{"compound": "beta-N4Si3", "system": "Al_{Si}–V_{N} center, charge -1, spin 1/2, on the N site with 3 Si at a mean 1.73 Å, about Cs symmetry, nucleus: N with 3 Si at 1.73 to 1.76 Å, 3.6 Å from the atom with the most spin, mean of 2 alike", "method": "r²SCAN on HSE06 geometries", "remark": "in a test radical the isotropic part was over 25% off the all-electron value", "isotropic ¹⁴N hyperfine coupling a [MHz]": 9.05, "axial ¹⁴N hyperfine coupling b (A∥ = a + 2b) [MHz]": 0.77}